Calculated properties

1. wurtzite ZnO (P63mc), Cu on Zn's site next to a vacancy of O, charge +2, spin 1/2, about Cs symmetry, nucleus: Zn with 4 O at 1.95 to 2.01 Å, 3.15 Å from the atom with the most spin, mean of 2 alike: r²SCAN on HSE06 geometries ⁶⁷Zn quadrupolar coupling constant C_Q 9.15 MHz, ∫(ρ↑ − ρ↓) dV over the atom's Voronoi cell 0.008 electrons